Formula, Case, Method, Remark, "log10(equilibrium coverage) of the molecularly adsorbed species at 400 °C, as a fraction of sites and with reactions neglected"
bare Ru(0001), "TiI4 adsorbed on a full inhibitor layer of aniline (bound by aniline → C6H6N* + ½ H2; 1.9 per nm²), 1.57 nm² cell, gas at 10 Pa", transition-state theory on optB88-vdW//r2SCAN+rVV10, not checked against measurements; with estimated vibrations, 0.0